At the LDA level, the (110) facet of Ti2FeIr (space group Fm-3m) (d_slab = 4.3 Å) shows a density of electronic states g(E) within roughly 0.2 eV on either side of the Fermi level of 0.855 states/eV per atom and a maximum local spin moment of 0.001 μB. At the PBEsol level, InBi (space group P4/nmm) (remark: doubtful: it relaxed to a cell whose proportions differ from the given one's by over 8%) shows a density of electronic states g(E) within roughly 0.4 eV on either side of the Fermi level of 0.312 states/eV per atom.